First-principles data

## Al₃Ni₂Fe (space group No. 123)
PBEsol results
heat of formation: -0.6 eV atom⁻¹

## HgLiSeH (space group No. 166)
PBEsol+D3(BJ) results
remark: doubtful: it includes the strain energy of another functional's geometry
heat of formation: -0.3 eV atom⁻¹

## Zr2MnIr2NiAl2 (space group P-4m2)
LDA results
remark: doubtful: it includes the strain energy of another functional's geometry
heat of formation: -0.7 eV atom⁻¹

## Cd₂Ba (space group No. 191)
PBEsol results
heat of formation: -0.3 eV atom⁻¹